Relaxed structures from a DFT study of a Ga vacancy near the interface of pseudomorphic Al0.5Ga0.5N on GaN(0001)

They can include metastable forms and reference structures, such as a clean host or a free molecule. Learned potentials proposed many of the starting structures, and made any amorphous part.

A periodic cell (Al40Ga119N160, charge +4, net moment 1 μB), relaxed in r2SCAN:
319
Lattice="12.7344 0 0 0 11.0283 0 0 0 25.6158" pbc="T T T"
N 3.184 1.59 0.585
N 6.379 1.819 0.69
N 9.557 1.842 0.669
N 0.006 1.852 0.726
N 7.98 4.604 0.657
N 11.201 4.603 0.724
N 6.374 7.338 0.658
N 9.554 7.346 0.714
N 12.728 7.345 0.671
N 3.166 7.387 0.708
N 1.574 10.112 0.709
N 4.789 10.101 0.666
N 7.979 10.099 0.698
N 11.138 10.11 0.666
N 1.775 4.546 0.875
Ga 1.552 0.912 1.346
Ga 4.805 0.9 1.333
Ga 8.015 0.88 1.339
Ga 11.136 0.908 1.333
Ga 9.617 3.666 1.329
Ga 7.974 6.438 1.345
Ga 6.396 9.224 1.325
Ga 9.569 9.183 1.342
Ga 12.705 9.198 1.328
Ga 3.171 9.266 1.34
Ga 6.685 3.5 1.423
Ga 12.726 3.643 1.414
Ga 11.14 6.439 1.356
Ga 1.564 6.555 1.39
Ga 4.769 6.782 1.437
N 2.981 4.28 1.543
N 3.001 4.093 2.803
N 1.556 0.93 3.292
N 4.772 0.923 3.278
N 7.941 0.929 3.284
N 11.121 0.927 3.287
N 6.336 3.677 3.259
N 9.511 3.68 3.278
N 12.664 3.672 3.33
N 7.941 6.438 3.286
N 11.119 6.44 3.301
N 1.545 6.5 3.305
N 4.763 6.478 3.288
N 3.171 9.211 3.29
N 6.364 9.193 3.275
N 9.537 9.198 3.291
N 12.7 9.207 3.281
Ga 9.536 1.844 3.949
Ga 4.785 4.642 3.853
Ga 1.426 4.679 3.941
Ga 9.536 7.369 3.95
Ga 7.959 10.117 3.949
Ga 3.162 1.54 4.029
Ga 6.362 1.819 3.968
Ga 12.687 1.837 3.976
Ga 7.962 4.624 3.963
Ga 11.078 4.613 3.966
Ga 3.14 7.39 3.978
Ga 6.395 7.377 3.971
Ga 12.668 7.393 3.969
Ga 1.545 10.079 3.953
Ga 4.785 10.072 3.955
Ga 11.113 10.125 3.952
N 1.573 4.599 5.847
N 4.729 4.587 5.783
N 3.165 1.839 5.878
N 6.349 1.843 5.885
N 9.531 1.844 5.886
N 12.712 1.84 5.902
N 7.929 4.599 5.884
N 11.113 4.602 5.897
N 3.163 7.362 5.892
N 6.347 7.354 5.89
N 9.528 7.357 5.888
N 12.71 7.36 5.898
N 1.574 10.115 5.887
N 4.76 10.116 5.885
N 7.939 10.114 5.886
N 11.123 10.115 5.891
Ga 3.156 3.69 6.52
Ga 6.337 3.682 6.526
Ga 12.702 3.678 6.547
Ga 1.566 6.445 6.546
Ga 4.753 6.433 6.527
Ga 9.533 9.194 6.55
Ga 1.546 0.913 6.568
Ga 4.781 0.915 6.564
Ga 7.95 0.92 6.551
Ga 11.114 0.919 6.555
Ga 9.526 3.675 6.554
Ga 7.945 6.439 6.553
Ga 11.115 6.44 6.557
Ga 3.166 9.201 6.558
Ga 6.356 9.195 6.554
Ga 12.708 9.197 6.557
N 1.579 0.921 8.491
N 4.76 0.921 8.485
N 7.942 0.922 8.486
N 11.126 0.922 8.489
N 3.168 3.678 8.451
N 6.341 3.682 8.462
N 9.531 3.678 8.486
N 12.72 3.68 8.48
N 1.577 6.432 8.476
N 4.759 6.425 8.462
N 7.943 6.435 8.484
N 11.126 6.436 8.492
N 3.17 9.192 8.489
N 6.351 9.191 8.485
N 9.535 9.193 8.488
N 12.722 9.194 8.489
Ga 3.171 1.845 9.135
Ga 6.354 1.844 9.136
Ga 9.536 1.841 9.14
Ga 12.715 1.842 9.142
Ga 1.578 4.597 9.132
Ga 4.756 4.594 9.133
Ga 7.94 4.598 9.132
Ga 11.124 4.598 9.139
Ga 3.17 7.349 9.132
Ga 6.352 7.35 9.131
Ga 9.534 7.355 9.142
Ga 12.72 7.354 9.137
Ga 1.577 10.107 9.147
Ga 4.764 10.109 9.143
Ga 7.944 10.11 9.142
Ga 11.128 10.112 9.14
N 3.178 1.843 11.073
N 6.355 1.84 11.079
N 9.543 1.839 11.08
N 12.724 1.838 11.083
N 1.588 4.595 11.071
N 4.762 4.592 11.075
N 7.948 4.595 11.073
N 11.132 4.593 11.082
N 3.174 7.349 11.076
N 6.357 7.351 11.072
N 9.538 7.35 11.085
N 12.73 7.352 11.077
N 1.582 10.108 11.086
N 4.769 10.112 11.08
N 7.947 10.108 11.084
N 11.136 10.11 11.08
Ga 1.586 0.921 11.72
Ga 4.766 0.92 11.73
Ga 7.951 0.92 11.72
Ga 11.132 0.918 11.731
Ga 3.174 3.676 11.732
Ga 6.359 3.678 11.721
Ga 9.539 3.675 11.729
Ga 12.728 3.678 11.719
Ga 1.583 6.431 11.729
Ga 4.768 6.432 11.719
Ga 7.947 6.431 11.729
Ga 11.136 6.434 11.719
Ga 3.177 9.189 11.72
Ga 6.357 9.187 11.73
Ga 9.544 9.191 11.721
Ga 12.724 9.188 11.731
N 1.623 0.937 13.667
N 4.742 0.901 13.691
N 7.987 0.937 13.667
N 11.111 0.9 13.689
N 0.031 3.694 13.666
N 3.152 3.657 13.692
N 6.395 3.694 13.668
N 9.517 3.658 13.689
N 1.561 6.412 13.689
N 4.805 6.448 13.667
N 7.925 6.413 13.69
N 11.173 6.45 13.665
N 3.213 9.205 13.667
N 6.334 9.169 13.69
N 9.581 9.207 13.667
N 12.702 9.17 13.69
Ga 0 1.838 14.282
Al 3.183 1.837 14.274
Ga 6.367 1.838 14.284
Al 9.551 1.837 14.269
Al 1.592 4.593 14.273
Ga 4.776 4.594 14.288
Al 7.958 4.593 14.273
Ga 11.143 4.595 14.281
Ga 3.184 7.35 14.284
Al 6.366 7.349 14.273
Al -0.001 7.35 14.27
Ga 9.552 7.351 14.281
Ga 1.591 10.108 14.282
Al 4.775 10.107 14.269
Ga 7.959 10.108 14.281
Al 11.142 10.108 14.271
N 3.155 1.818 16.174
N 9.524 1.817 16.167
N 0.034 1.853 16.242
N 6.402 1.854 16.249
N 1.566 4.572 16.173
N 7.93 4.572 16.173
N 11.178 4.609 16.242
N 6.336 7.328 16.173
N 12.706 7.329 16.168
N 3.218 7.364 16.248
N 9.586 7.365 16.243
N 1.625 10.123 16.243
N 4.746 10.087 16.167
N 7.993 10.123 16.241
N 11.115 10.088 16.168
N 4.809 4.609 16.255
Al 1.597 0.918 16.798
Ga 4.773 0.909 16.797
Al 7.972 0.917 16.794
Ga 11.141 0.911 16.8
Al 0.008 3.674 16.797
Ga 3.18 3.669 16.806
Al 6.378 3.676 16.803
Ga 9.553 3.668 16.8
Ga 1.586 6.427 16.8
Al 4.784 6.433 16.805
Ga 7.959 6.427 16.798
Al 11.153 6.431 16.8
Al 3.191 9.19 16.795
Ga 6.366 9.184 16.796
Al 9.562 9.189 16.796
Ga 12.73 9.181 16.8
N 1.632 0.935 18.702
N 8.009 0.934 18.697
N 0.046 3.692 18.7
N 6.411 3.695 18.719
N 4.818 6.446 18.722
N 11.19 6.446 18.705
N 3.225 9.205 18.699
N 9.598 9.206 18.698
N 4.754 0.892 18.769
N 11.124 0.897 18.771
N 3.165 3.655 18.794
N 9.536 3.653 18.771
N 1.567 6.41 18.773
N 7.941 6.412 18.769
N 6.347 9.168 18.766
N 12.711 9.164 18.771
Ga 0.014 1.842 19.323
Al 3.188 1.819 19.311
Ga 6.39 1.825 19.303
Al 9.563 1.832 19.32
Al 1.589 4.593 19.317
Ga 4.795 4.595 19.318
Al 7.981 4.593 19.314
Ga 11.165 4.594 19.326
Al 0.005 7.345 19.327
Ga 3.188 7.357 19.314
Al 6.384 7.351 19.313
Ga 9.573 7.354 19.317
Ga 1.603 10.107 19.314
Al 4.782 10.096 19.313
Ga 7.981 10.107 19.313
Al 11.15 10.104 19.321
N 3.161 1.795 21.223
N 9.536 1.815 21.227
N 1.564 4.574 21.232
N 7.96 4.574 21.222
N 6.356 7.333 21.222
N 12.718 7.322 21.238
N 4.753 10.076 21.22
N 11.123 10.085 21.226
N 6.422 1.837 21.285
N 0.045 1.863 21.307
N 11.202 4.606 21.312
N 3.214 7.371 21.303
N 9.601 7.364 21.295
N 1.63 10.12 21.292
N 8.009 10.119 21.292
N 4.824 4.606 21.381
Al 1.594 0.905 21.834
Ga 4.792 0.895 21.816
Al 7.992 0.907 21.837
Ga 11.152 0.908 21.843
Ga 3.146 3.635 21.778
Al 6.439 3.646 21.792
Ga 9.578 3.663 21.842
Ga 7.977 6.429 21.834
Al 4.793 6.481 21.8
Ga 0.001 9.179 21.841
Al 3.193 9.197 21.84
Ga 6.381 9.189 21.833
Al 9.574 9.185 21.841
Al 0.024 3.676 21.875
Ga 1.591 6.421 21.856
Al 11.161 6.429 21.851
N 1.635 0.932 23.74
N 8.019 0.934 23.749
N 6.452 3.675 23.743
N 9.604 9.204 23.75
N 4.772 0.885 23.793
N 11.131 0.899 23.822
N 3.18 3.631 23.831
N 0.103 3.708 23.814
N 9.551 3.656 23.825
N 7.94 6.408 23.816
N 11.194 6.447 23.76
N 4.82 6.469 23.753
N 3.23 9.211 23.754
N 6.349 9.162 23.815
N 12.714 9.158 23.82
Ga 4.806 4.584 23.876
N 1.583 6.384 23.865
Al 3.205 1.8 24.314
Ga 6.395 1.809 24.331
Ga 3.186 7.37 24.35
Ga 7.987 10.102 24.346
Ga 0.021 1.835 24.371
Al 9.573 1.833 24.372
Al 1.669 4.578 24.422
Al 7.999 4.599 24.355
Ga 11.182 4.6 24.371
Al 0.005 7.344 24.375
Al 6.395 7.35 24.356
Ga 9.575 7.354 24.364
Ga 1.596 10.108 24.353
Al 4.792 10.098 24.362
Al 11.153 10.104 24.372

A periodic cell (Al40Ga119N160, charge +2, net moment 1 μB), relaxed in r2SCAN:
319
Lattice="12.7344 0 0 0 11.0283 0 0 0 25.6158" pbc="T T T"
N 3.181 1.669 0.625
N 0.004 1.828 0.729
N 6.38 1.804 0.694
N 9.556 1.823 0.678
N 7.98 4.585 0.67
N 11.216 4.582 0.74
N 6.356 7.298 0.676
N 9.552 7.328 0.725
N 12.732 7.321 0.688
N 3.162 7.375 0.716
N 1.558 10.079 0.718
N 4.801 10.072 0.674
N 7.971 10.078 0.71
N 11.137 10.091 0.675
N 1.802 4.543 0.936
Ga 1.622 0.923 1.315
Ga 4.728 0.921 1.306
Ga 7.999 0.869 1.343
Ga 11.15 0.896 1.338
Ga 9.626 3.649 1.34
Ga 6.374 9.202 1.34
Ga 12.717 9.177 1.342
Ga 3.171 9.259 1.34
Ga 6.661 3.487 1.435
Ga 0.053 3.623 1.417
Ga 7.965 6.422 1.356
Ga 11.15 6.422 1.366
Ga 1.581 6.488 1.398
Ga 4.737 6.704 1.449
Ga 9.568 9.172 1.351
N 3.071 4.24 1.61
N 3.044 3.864 3.008
N 1.552 0.935 3.278
N 4.754 0.947 3.268
N 7.937 0.933 3.289
N 11.115 0.929 3.293
N 6.327 3.695 3.271
N 9.514 3.685 3.288
N 12.686 3.684 3.34
N 7.937 6.444 3.298
N 11.121 6.444 3.313
N 1.552 6.496 3.326
N 4.756 6.479 3.311
N 3.168 9.217 3.291
N 6.35 9.203 3.291
N 9.534 9.199 3.3
N 12.706 9.211 3.296
Ga 3.138 1.862 3.808
Ga 6.336 1.823 3.944
Ga 9.533 1.845 3.945
Ga 12.704 1.837 3.95
Ga 4.718 4.628 3.862
Ga 1.49 4.667 3.947
Ga 9.536 7.369 3.949
Ga 1.566 10.131 3.932
Ga 4.755 10.134 3.934
Ga 7.947 10.119 3.942
Ga 11.12 10.126 3.946
Ga 7.949 4.624 3.959
Ga 11.098 4.611 3.958
Ga 3.137 7.402 3.974
Ga 6.376 7.384 3.967
Ga 12.688 7.395 3.966
N 3.16 1.892 5.789
N 4.736 4.607 5.81
N 6.349 1.857 5.875
N 9.528 1.853 5.889
N 12.708 1.852 5.892
N 1.568 4.618 5.874
N 7.931 4.61 5.888
N 11.112 4.612 5.9
N 3.163 7.375 5.9
N 6.347 7.369 5.896
N 9.527 7.366 5.894
N 12.708 7.374 5.906
N 1.575 10.13 5.882
N 4.755 10.133 5.879
N 7.939 10.124 5.888
N 11.121 10.124 5.893
Ga 1.58 0.948 6.503
Ga 7.94 0.933 6.535
Ga 11.121 0.931 6.539
Ga 4.74 0.951 6.497
Ga 3.156 3.696 6.511
Ga 6.332 3.693 6.513
Ga 9.526 3.686 6.542
Ga 12.707 3.688 6.533
Ga 4.752 6.443 6.521
Ga 11.118 6.45 6.547
Ga 1.566 6.457 6.541
Ga 7.941 6.45 6.543
Ga 3.165 9.219 6.537
Ga 6.345 9.215 6.536
Ga 9.531 9.205 6.539
Ga 12.716 9.216 6.54
N 1.584 0.937 8.459
N 4.752 0.938 8.451
N 7.94 0.932 8.481
N 11.126 0.932 8.484
N 3.168 3.691 8.457
N 6.343 3.692 8.462
N 9.531 3.687 8.484
N 12.719 3.69 8.479
N 1.576 6.446 8.481
N 4.759 6.439 8.468
N 7.942 6.444 8.484
N 11.126 6.446 8.492
N 3.169 9.204 8.482
N 6.349 9.204 8.48
N 9.534 9.202 8.487
N 12.721 9.206 8.485
Ga 9.535 1.849 9.126
Ga 12.722 1.848 9.117
Ga 3.169 1.854 9.114
Ga 6.344 1.851 9.111
Ga 1.578 4.607 9.119
Ga 4.756 4.605 9.121
Ga 7.939 4.606 9.121
Ga 11.125 4.605 9.128
Ga 3.169 7.364 9.121
Ga 6.35 7.364 9.119
Ga 9.534 7.364 9.132
Ga 12.72 7.367 9.126
Ga 1.578 10.127 9.119
Ga 4.76 10.13 9.115
Ga 7.942 10.12 9.127
Ga 11.129 10.122 9.126
N 3.177 1.849 11.064
N 6.353 1.845 11.067
N 9.543 1.846 11.073
N 12.725 1.843 11.071
N 1.587 4.603 11.068
N 4.762 4.6 11.072
N 7.948 4.602 11.07
N 11.131 4.599 11.079
N 3.174 7.358 11.073
N 6.358 7.36 11.069
N 9.538 7.357 11.082
N 12.729 7.361 11.074
N 1.582 10.118 11.073
N 4.769 10.122 11.066
N 7.947 10.115 11.078
N 11.135 10.117 11.074
Ga 1.586 0.928 11.707
Ga 4.764 0.927 11.716
Ga 7.949 0.927 11.706
Ga 11.133 0.925 11.717
Ga 3.173 3.682 11.719
Ga 6.358 3.683 11.708
Ga 9.539 3.681 11.719
Ga 12.728 3.682 11.707
Ga 1.583 6.438 11.718
Ga 4.768 6.44 11.709
Ga 7.946 6.438 11.72
Ga 11.136 6.44 11.71
Ga 3.177 9.199 11.704
Ga 6.355 9.196 11.716
Ga 9.543 9.198 11.711
Ga 12.726 9.197 11.718
N 1.623 0.94 13.659
N 4.742 0.904 13.682
N 7.987 0.94 13.659
N 11.11 0.903 13.682
N 0.031 3.696 13.659
N 3.152 3.66 13.684
N 6.395 3.696 13.661
N 9.517 3.661 13.684
N 1.56 6.416 13.684
N 7.925 6.416 13.686
N 4.804 6.452 13.661
N 11.172 6.453 13.661
N 3.213 9.21 13.657
N 6.333 9.172 13.682
N 9.58 9.21 13.662
N 12.702 9.174 13.683
Ga 0 1.84 14.275
Al 3.182 1.84 14.265
Ga 6.367 1.841 14.277
Al 9.55 1.839 14.263
Al 1.591 4.596 14.265
Ga 4.775 4.597 14.28
Al 7.958 4.596 14.267
Ga 11.143 4.597 14.276
Al -0.001 7.353 14.264
Ga 3.184 7.354 14.277
Al 6.365 7.353 14.266
Ga 9.551 7.354 14.277
Ga 1.592 10.111 14.275
Al 4.774 10.11 14.261
Ga 7.958 10.111 14.274
Al 11.143 10.111 14.264
N 3.154 1.818 16.165
N 9.524 1.816 16.161
N 0.034 1.852 16.236
N 6.402 1.853 16.241
N 1.565 4.572 16.165
N 4.81 4.609 16.246
N 7.93 4.571 16.167
N 11.178 4.609 16.237
N 6.336 7.328 16.166
N 12.706 7.329 16.162
N 3.218 7.364 16.241
N 9.586 7.365 16.239
N 1.625 10.123 16.236
N 4.746 10.086 16.16
N 7.993 10.122 16.235
N 11.115 10.087 16.162
Al 1.597 0.917 16.796
Ga 4.772 0.909 16.796
Al 7.972 0.917 16.794
Ga 11.141 0.91 16.802
Al 0.009 3.674 16.797
Ga 3.18 3.668 16.804
Al 6.377 3.675 16.802
Ga 9.552 3.667 16.801
Ga 1.587 6.425 16.801
Al 4.783 6.431 16.804
Ga 7.958 6.426 16.8
Al 11.153 6.43 16.801
Al 3.191 9.189 16.795
Ga 6.365 9.183 16.797
Al 9.561 9.189 16.796
Ga 12.73 9.18 16.802
N 1.632 0.931 18.695
N 8.009 0.93 18.693
N 0.046 3.689 18.696
N 6.412 3.691 18.712
N 4.817 6.443 18.715
N 11.191 6.442 18.703
N 3.226 9.201 18.695
N 9.598 9.202 18.696
N 4.754 0.889 18.762
N 11.124 0.893 18.768
N 9.536 3.649 18.769
N 3.164 3.651 18.782
N 1.568 6.405 18.768
N 7.94 6.407 18.767
N 6.346 9.163 18.762
N 12.711 9.159 18.768
Ga 0.016 1.839 19.334
Al 3.188 1.817 19.317
Ga 6.388 1.822 19.313
Al 9.562 1.826 19.327
Al 1.592 4.586 19.326
Ga 4.793 4.589 19.33
Al 7.979 4.587 19.321
Ga 11.168 4.589 19.337
Al 0.007 7.339 19.336
Al 6.38 7.345 19.32
Ga 9.574 7.349 19.326
Ga 3.188 7.352 19.325
Ga 1.604 10.104 19.324
Al 4.781 10.094 19.321
Ga 7.98 10.103 19.322
Al 11.151 10.098 19.328
N 3.16 1.79 21.215
N 9.536 1.806 21.227
N 1.567 4.564 21.23
N 7.959 4.565 21.224
N 6.353 7.324 21.223
N 12.721 7.311 21.241
N 4.753 10.07 21.219
N 11.124 10.076 21.227
N 6.422 1.832 21.284
N 0.046 1.856 21.306
N 11.204 4.597 21.316
N 3.215 7.36 21.305
N 9.602 7.355 21.298
N 1.632 10.113 21.291
N 8.008 10.111 21.293
N 4.824 4.597 21.361
Ga 4.784 0.892 21.843
Al 7.99 0.901 21.849
Ga 3.147 3.623 21.814
Al 6.431 3.641 21.806
Al 4.791 6.463 21.816
Al 1.601 0.901 21.856
Ga 11.155 0.9 21.858
Al 0.033 3.669 21.896
Ga 9.578 3.655 21.858
Ga 1.593 6.404 21.883
Ga 7.974 6.42 21.85
Al 11.165 6.421 21.867
Ga 0.005 9.17 21.86
Al 3.194 9.189 21.855
Ga 6.375 9.18 21.851
Al 9.574 9.178 21.855
N 1.635 0.923 23.741
N 6.449 3.669 23.748
N 4.774 0.876 23.795
N 8.019 0.922 23.752
N 11.13 0.886 23.824
N 3.18 3.616 23.827
N 9.553 3.644 23.832
N 0.112 3.7 23.825
N 4.819 6.45 23.759
N 7.939 6.396 23.823
N 11.196 6.434 23.769
N 6.347 9.145 23.82
N 12.714 9.143 23.823
N 3.23 9.199 23.756
N 9.603 9.192 23.756
Ga 4.797 4.565 23.932
N 1.585 6.362 23.879
Ga 0.03 1.82 24.394
Al 3.202 1.777 24.434
Ga 6.388 1.796 24.353
Al 9.573 1.818 24.389
Al 7.997 4.585 24.375
Ga 11.193 4.585 24.397
Al 0.011 7.329 24.403
Al 6.388 7.334 24.381
Ga 9.576 7.341 24.383
Ga 3.183 7.362 24.376
Ga 1.599 10.107 24.385
Al 4.787 10.093 24.39
Ga 7.982 10.089 24.366
Al 11.156 10.09 24.389
Al 1.687 4.552 24.49

A periodic cell (Al40Ga119N160, charge +3), relaxed in r2SCAN:
319
Lattice="12.7344 0 0 0 11.0283 0 0 0 25.6158" pbc="T T T"
N 3.188 1.725 0.632
N 0.012 1.843 0.731
N 6.381 1.805 0.695
N 9.56 1.833 0.675
N 7.979 4.597 0.662
N 11.204 4.596 0.73
N 6.375 7.327 0.663
N 9.554 7.339 0.719
N 12.725 7.338 0.677
N 3.165 7.386 0.711
N 1.563 10.103 0.72
N 4.8 10.089 0.674
N 7.98 10.091 0.703
N 11.137 10.104 0.67
N 1.776 4.56 0.89
Ga 1.635 0.949 1.309
Ga 4.726 0.937 1.297
Ga 8.006 0.876 1.338
Ga 11.151 0.905 1.333
Ga 9.619 3.657 1.33
Ga 7.972 6.431 1.346
Ga 6.387 9.225 1.326
Ga 9.571 9.18 1.344
Ga 12.714 9.198 1.329
Ga 3.171 9.277 1.333
Ga 6.675 3.487 1.419
Ga 0.012 3.633 1.409
Ga 11.144 6.433 1.357
Ga 1.567 6.545 1.39
Ga 4.764 6.774 1.436
N 2.998 4.286 1.559
N 3.007 4.105 2.826
N 1.555 0.927 3.287
N 4.772 0.92 3.275
N 7.942 0.927 3.287
N 11.12 0.925 3.29
N 6.333 3.678 3.259
N 9.51 3.678 3.281
N 12.664 3.671 3.331
N 7.94 6.435 3.29
N 11.118 6.438 3.305
N 1.541 6.505 3.312
N 4.765 6.484 3.292
N 3.17 9.212 3.291
N 6.366 9.192 3.281
N 9.537 9.195 3.295
N 12.697 9.206 3.287
Ga 4.77 4.64 3.84
Ga 9.535 1.841 3.944
Ga 1.429 4.678 3.935
Ga 9.535 7.366 3.947
Ga 1.547 10.089 3.939
Ga 4.783 10.082 3.942
Ga 7.957 10.116 3.945
Ga 11.114 10.124 3.948
Ga 3.161 1.557 4
Ga 6.353 1.814 3.954
Ga 12.696 1.831 3.963
Ga 7.956 4.62 3.957
Ga 11.08 4.608 3.961
Ga 3.139 7.394 3.972
Ga 6.393 7.378 3.967
Ga 12.669 7.395 3.967
N 1.571 4.6 5.848
N 4.728 4.588 5.78
N 3.164 1.843 5.867
N 6.349 1.843 5.88
N 9.53 1.844 5.886
N 12.711 1.84 5.898
N 7.928 4.598 5.883
N 11.112 4.602 5.897
N 3.163 7.362 5.892
N 6.347 7.354 5.891
N 9.527 7.356 5.89
N 12.708 7.36 5.9
N 1.573 10.114 5.884
N 4.76 10.115 5.883
N 7.939 10.114 5.887
N 11.122 10.115 5.893
Ga 4.776 0.917 6.55
Ga 7.948 0.921 6.543
Ga 11.116 0.92 6.547
Ga 3.156 3.689 6.511
Ga 6.334 3.682 6.516
Ga 9.525 3.675 6.548
Ga 12.703 3.677 6.538
Ga 1.566 6.445 6.539
Ga 4.752 6.431 6.519
Ga 7.944 6.438 6.547
Ga 3.165 9.203 6.548
Ga 6.354 9.196 6.547
Ga 9.532 9.194 6.545
Ga 12.71 9.199 6.55
Ga 1.549 0.915 6.554
Ga 11.115 6.439 6.552
N 3.168 3.678 8.448
N 1.579 0.922 8.485
N 4.759 0.922 8.477
N 7.941 0.922 8.483
N 11.126 0.922 8.486
N 6.34 3.682 8.458
N 9.53 3.678 8.484
N 12.72 3.68 8.478
N 1.576 6.432 8.474
N 4.758 6.425 8.46
N 7.943 6.434 8.482
N 11.125 6.436 8.491
N 3.17 9.192 8.485
N 6.351 9.191 8.483
N 9.534 9.193 8.487
N 12.721 9.194 8.487
Ga 3.17 1.845 9.126
Ga 6.352 1.844 9.128
Ga 9.536 1.84 9.134
Ga 12.716 1.841 9.133
Ga 1.578 4.597 9.125
Ga 4.755 4.594 9.126
Ga 7.939 4.597 9.126
Ga 11.124 4.597 9.133
Ga 3.169 7.35 9.125
Ga 6.351 7.351 9.125
Ga 9.533 7.355 9.137
Ga 12.72 7.355 9.131
Ga 1.577 10.109 9.138
Ga 4.763 10.11 9.134
Ga 7.943 10.11 9.135
Ga 11.128 10.112 9.134
N 3.178 1.843 11.068
N 6.355 1.84 11.074
N 9.543 1.839 11.076
N 12.724 1.837 11.079
N 1.587 4.595 11.068
N 4.762 4.593 11.071
N 7.948 4.595 11.07
N 11.131 4.593 11.079
N 3.174 7.349 11.072
N 6.357 7.351 11.069
N 9.538 7.35 11.083
N 12.729 7.353 11.074
N 1.582 10.109 11.082
N 4.769 10.112 11.075
N 7.947 10.108 11.081
N 11.136 10.11 11.077
Ga 1.586 0.921 11.715
Ga 4.765 0.92 11.725
Ga 7.95 0.92 11.715
Ga 11.132 0.918 11.726
Ga 3.173 3.676 11.727
Ga 6.358 3.678 11.716
Ga 9.539 3.675 11.725
Ga 12.728 3.677 11.714
Ga 1.583 6.431 11.724
Ga 4.768 6.432 11.714
Ga 7.946 6.431 11.725
Ga 11.136 6.434 11.715
Ga 3.177 9.189 11.714
Ga 6.357 9.187 11.725
Ga 9.543 9.191 11.717
Ga 12.724 9.188 11.727
N 1.623 0.937 13.663
N 4.742 0.9 13.686
N 7.987 0.937 13.664
N 11.11 0.9 13.686
N 0.031 3.694 13.662
N 3.152 3.657 13.687
N 6.395 3.694 13.664
N 9.517 3.658 13.686
N 1.56 6.412 13.686
N 4.804 6.448 13.663
N 7.925 6.413 13.688
N 11.173 6.45 13.663
N 3.213 9.205 13.662
N 6.334 9.169 13.686
N 9.581 9.207 13.665
N 12.702 9.17 13.687
Ga 0 1.838 14.28
Al 3.183 1.837 14.27
Ga 6.367 1.838 14.282
Al 9.551 1.837 14.268
Al 1.591 4.593 14.27
Ga 4.775 4.594 14.285
Al 7.958 4.593 14.271
Ga 11.143 4.595 14.28
Ga 3.184 7.35 14.282
Al 6.365 7.349 14.271
Al -0.001 7.35 14.268
Ga 9.551 7.351 14.28
Ga 1.592 10.108 14.28
Al 4.774 10.107 14.266
Ga 7.959 10.108 14.279
Al 11.142 10.108 14.269
N 3.155 1.818 16.169
N 9.524 1.816 16.164
N 0.034 1.853 16.238
N 6.402 1.854 16.244
N 1.565 4.572 16.169
N 4.81 4.609 16.249
N 7.93 4.571 16.17
N 11.178 4.609 16.24
N 6.337 7.328 16.17
N 12.706 7.329 16.165
N 3.218 7.364 16.245
N 9.586 7.365 16.241
N 1.625 10.123 16.239
N 4.746 10.086 16.163
N 7.993 10.123 16.239
N 11.115 10.087 16.165
Al 1.597 0.918 16.798
Ga 4.773 0.909 16.798
Al 7.972 0.917 16.796
Ga 11.142 0.911 16.803
Al 0.009 3.674 16.798
Ga 3.181 3.669 16.806
Al 6.377 3.676 16.805
Ga 9.552 3.667 16.802
Ga 1.587 6.426 16.802
Al 4.784 6.432 16.806
Ga 7.959 6.426 16.801
Al 11.153 6.431 16.802
Al 3.191 9.19 16.797
Ga 6.365 9.184 16.799
Al 9.562 9.189 16.798
Ga 12.731 9.181 16.803
N 1.632 0.935 18.697
N 8.009 0.934 18.695
N 0.046 3.692 18.698
N 6.412 3.694 18.715
N 4.818 6.446 18.718
N 11.191 6.446 18.704
N 3.226 9.205 18.697
N 9.598 9.206 18.698
N 4.754 0.892 18.764
N 11.124 0.897 18.77
N 3.164 3.655 18.786
N 9.536 3.653 18.77
N 1.568 6.41 18.771
N 7.94 6.411 18.769
N 6.346 9.168 18.765
N 12.712 9.164 18.77
Ga 0.017 1.841 19.331
Al 3.188 1.82 19.315
Ga 6.388 1.825 19.311
Al 9.563 1.83 19.325
Al 1.591 4.591 19.323
Ga 4.793 4.593 19.327
Al 7.979 4.591 19.319
Ga 11.167 4.593 19.332
Al 0.007 7.345 19.332
Al 6.382 7.35 19.319
Ga 3.189 7.357 19.322
Ga 9.573 7.353 19.322
Ga 1.605 10.109 19.322
Al 4.781 10.098 19.32
Ga 7.98 10.107 19.319
Al 11.151 10.103 19.326
N 3.161 1.796 21.215
N 9.536 1.813 21.227
N 1.566 4.573 21.23
N 7.959 4.572 21.224
N 6.355 7.332 21.223
N 12.72 7.321 21.24
N 4.753 10.078 21.221
N 11.125 10.084 21.227
N 6.421 1.838 21.285
N 0.047 1.862 21.307
N 11.203 4.605 21.314
N 3.216 7.37 21.305
N 9.602 7.363 21.297
N 1.632 10.121 21.293
N 8.008 10.118 21.293
N 4.824 4.605 21.367
Ga 4.784 0.9 21.839
Al 7.99 0.908 21.844
Ga 3.147 3.629 21.801
Al 6.433 3.646 21.801
Ga 7.976 6.428 21.841
Al 4.792 6.474 21.809
Ga 6.377 9.19 21.843
Al 9.575 9.185 21.848
Al 1.602 0.909 21.853
Ga 11.155 0.908 21.852
Al 0.029 3.676 21.884
Ga 9.577 3.661 21.85
Ga 1.593 6.416 21.867
Al 11.163 6.429 21.858
Ga 0.005 9.18 21.852
Al 3.194 9.199 21.85
N 1.639 0.936 23.745
N 6.448 3.676 23.747
N 4.77 0.888 23.798
N 8.02 0.932 23.751
N 11.132 0.897 23.824
N 3.178 3.63 23.819
N 0.105 3.708 23.818
N 9.551 3.653 23.829
N 7.94 6.406 23.819
N 11.195 6.445 23.764
N 4.821 6.463 23.757
N 3.231 9.211 23.757
N 6.348 9.159 23.817
N 9.604 9.201 23.752
N 12.715 9.157 23.823
Ga 4.797 4.576 23.908
N 1.584 6.381 23.869
Ga 6.389 1.803 24.344
Ga 0.03 1.83 24.384
Al 3.204 1.798 24.426
Al 9.574 1.828 24.38
Al 1.679 4.572 24.441
Al 7.997 4.595 24.362
Ga 11.186 4.596 24.38
Al 0.008 7.343 24.384
Al 6.393 7.348 24.364
Ga 3.185 7.372 24.359
Ga 9.576 7.352 24.371
Ga 1.6 10.118 24.376
Al 4.789 10.104 24.381
Ga 7.985 10.1 24.354
Al 11.156 10.102 24.379
